formula; case; functional; remark; shift in adsorption energy vs. the clean surface (positive if weaker) [eV]
CHOH on acac-precovered Mo(110) (2.3 acac/nm²); 1.75 nm² cell, acac: acetylacetonate; optB88-vdW//rev-vdW-DF2; "the same calculation in rev-vdW-DF2 missed its lab check on clean surfaces; an adsorbed state may be short-lived; the layer has a lower arrangement that the search missed; the clean surface's cell may differ in width"; 0.05